Relaxed structures from a DFT study of the aqueous cleavage of the Si-N bond of SiF3-N(SiH3)2 (a cluster model of silicon nitride) by HF; 4 further explicit waters

They can include metastable forms and fragments. Learned potentials proposed many of the starting structures.

The reactants' complex (4 F, 15 H, 1 N, 4 O and 3 Si atoms, singlet), relaxed in B3LYP-D4 in a continuum of water:
27
pbc="F F F"
F -2.956 -1.605 0.188
Si -1.821 -0.544 -0.192
F -0.52 -1.45 -0.331
F -2.199 -0.032 -1.646
N -1.747 0.668 0.966
Si -1.837 0.257 2.689
Si -1.592 2.396 0.62
F 2.597 -1.73 0.97
O 2.042 0.604 0.893
O 1.218 -0.813 -3.085
O 2.193 -2.833 -1.513
O 0.575 1.08 -1.262
H -3.202 0.49 3.212
H -0.876 1.127 3.407
H -1.468 -1.169 2.837
H -2.468 3.085 1.6
H -0.206 2.865 0.829
H -2.047 2.678 -0.756
H 2.339 -0.731 0.949
H 1.523 0.875 1.666
H 1.476 0.809 0.089
H 1.567 -1.568 -2.547
H 0.422 -1.159 -3.517
H 2.376 -2.468 -0.621
H 3.044 -3.181 -1.823
H 0.805 0.41 -1.96
H 0.763 1.941 -1.662

The products' complex (4 F, 15 H, 1 N, 4 O and 3 Si atoms, singlet), relaxed in B3LYP-D4 in a continuum of water:
27
pbc="F F F"
F -3.268 -2.178 -0.902
Si -2.886 -1.014 0.267
F -3.21 -2.102 1.448
F -2.544 0.152 1.456
N 0.335 0.913 0.843
Si 0.046 2.468 -0.055
Si 0.124 0.891 2.653
F -4.148 -0.1 -0.241
O -1.357 -0.81 -0.329
O 1.972 -0.511 -2.493
O -0.319 -1.991 -2.479
O 2.863 -0.13 0.123
H -1.395 2.751 0.061
H 0.469 2.228 -1.447
H 0.868 3.498 0.611
H 1.431 1.321 3.19
H -0.927 1.868 2.989
H -0.195 -0.49 3.049
H 3.093 -0.943 0.601
H 1.298 0.558 0.615
H -0.099 -2.926 -2.352
H 2.349 -0.401 -1.591
H 2.697 -0.863 -3.03
H -1.054 -1.321 -1.129
H -0.32 0.19 0.403
H 3.624 0.46 0.246
H 0.552 -1.518 -2.507

An intermediate (4 F, 15 H, 1 N, 4 O and 3 Si atoms, singlet), relaxed in B3LYP-D4 in a continuum of water:
27
pbc="F F F"
F -1.931 1.538 0.569
Si -0.403 0.87 0.298
F -0.838 -0.44 1.199
F -0.763 0.757 -1.308
N 0.419 2.232 0.976
Si -0.525 3.58 1.584
Si 2.171 2.242 1.055
F 1.084 0.073 -0.039
O 1.729 -2.57 0.029
O -2.186 -2.783 0.451
O -0.349 -3.282 -1.284
O -0.491 -1.419 -3.05
H -1.335 4.229 0.526
H -1.411 3.192 2.708
H 0.428 4.593 2.099
H 2.802 2.191 -0.286
H 2.58 3.519 1.69
H 2.71 1.14 1.888
H -1.117 -3.121 -0.625
H 2.566 -2.718 -0.438
H 1.605 -1.596 0.049
H -3.062 -2.617 0.066
H -1.89 -1.92 0.801
H 0.516 -3.054 -0.774
H -0.439 -2.572 -2.02
H -1.268 -1.468 -3.63
H -0.602 -0.597 -2.534

An intermediate (4 F, 15 H, 1 N, 4 O and 3 Si atoms, singlet), relaxed in B3LYP-D4 in a continuum of water:
27
pbc="F F F"
F -1.392 1.653 -1.194
Si -0.434 0.26 -1.155
F -1.734 -0.695 -0.713
F -0.66 -0.054 -2.783
N 0.717 -1.38 -1.069
Si 0.736 -2.245 0.528
Si 2.386 -1.118 -1.733
F 0.961 1.152 -1.457
O -2.036 0.712 2.278
O 1.853 2.048 1.388
O -0.087 0.479 0.626
O -3.546 2.061 0.468
H -0.589 -2.23 1.164
H 1.129 -3.64 0.217
H 1.779 -1.613 1.358
H 2.297 -0.592 -3.105
H 3.135 -0.253 -0.806
H 3.017 -2.461 -1.756
H 0.249 -2.016 -1.731
H -2.42 -0.15 2.501
H -2.713 1.166 1.711
H 2.645 1.86 0.858
H 2.12 1.865 2.303
H 0.658 1.1 0.909
H -4.338 1.613 0.134
H -0.863 0.544 1.291
H -2.869 1.935 -0.23

An intermediate (4 F, 15 H, 1 N, 4 O and 3 Si atoms, singlet), relaxed in B3LYP-D4 in a continuum of water:
27
pbc="F F F"
F 0.704 -2.177 0.238
Si 0.448 -1.491 -1.217
F -0.857 -0.565 -1.45
F -0.328 -2.84 -1.773
N 1.372 0.097 -0.556
Si 1.818 1.28 -1.862
Si 2.759 -0.245 0.57
F 1.592 -1.602 -2.364
O -1.099 -0.97 2.337
O -2.904 1.542 -0.075
O -0.471 1.425 1.103
O -3.399 -1.009 0.811
H 1.82 2.617 -1.234
H 0.815 1.191 -2.939
H 3.167 0.914 -2.335
H 3.503 -1.399 0.031
H 3.607 0.969 0.562
H 2.21 -0.491 1.914
H 0.662 0.599 0.041
H -3.177 0.632 0.206
H -0.456 -1.605 1.985
H -1.353 1.598 0.679
H -3.556 2.138 0.323
H -0.209 2.246 1.545
H -3.297 -1.661 0.101
H -0.792 -0.096 2
H -2.58 -1.097 1.36

An intermediate (4 F, 15 H, 1 N, 4 O and 3 Si atoms, singlet), relaxed in B3LYP-D4 in a continuum of water:
27
pbc="F F F"
F 1.001 -0.379 -0.505
Si 0.587 0.179 1.057
F -0.826 0.93 0.377
F 0.359 1.109 2.448
N -0.325 -1.277 1.571
Si -1.993 -1.436 1.152
Si 0.51 -2.488 2.479
F 2.072 -0.364 1.639
O -1.099 1.47 -2.128
O 1.566 1.799 0.438
O 1.219 2.647 -2.149
O -0.411 -0.876 -2.751
H -2.868 -0.407 1.778
H -2.238 -1.389 -0.314
H -2.485 -2.757 1.624
H 1.096 -1.973 3.745
H 1.603 -3.153 1.72
H -0.455 -3.555 2.857
H 0.121 -0.951 -1.927
H -0.242 1.995 -2.264
H -1.127 1.327 -1.137
H 1.388 2.576 0.992
H 1.454 2.088 -0.504
H 1.261 3.612 -2.257
H 1.861 2.284 -2.783
H -1.127 -1.525 -2.658
H -0.903 0.514 -2.498
